CrGdGe₃ (space group P6₃/mmc)
functional: r2SCAN
net spin moment: 0.00 μB/atom